Crystal, Space group, Functional, N(EF) [per eV per atom]
Au3Ba2Ga, #25, DFT-r2SCAN, 0.55
MgMn4Pd5, Pmmm, DFT-r2SCAN, 0.19
ordered Sr0.25Ca0.75Ag, #123, DFT-r2SCAN, 0.78
Ga9La3Ru2, #71, DFT-r2SCAN, 0.25
YZnIn6, P4/mmm, DFT-r2SCAN, 0.46
HfNi3Sc2, #65, DFT-r2SCAN, 0.73
Pd2Pt3Sn2, C2/m, DFT-r2SCAN, 0.41
PS3Y4, #221, DFT-r2SCAN, 0.38